Within r2SCAN, rhombohedral Hf2Mn3Ni (R-3m) is found to have a Curie temperature of 522 K, a mean field temperature of 650 K, a Curie Weiss temperature of 650 K, a magnon bandwidth of 221 meV, a spin wave stiffness of 406 meV Å² and an exchange stiffness of 14 pJ/m.

tetragonal Fe5Ni2Ir (I4/mmm) was studied in r2SCAN + spin-orbit coupling, where its magnetic anisotropy constant equals 3.56 MJ/m³, its magnetic anisotropy energy equals 0.31 meV per magnetic atom, its magnetic anisotropy field equals 4.3 T, its magnetic hardness parameter equals 1.03 and its bound on the energy product equals 844 kJ/m³.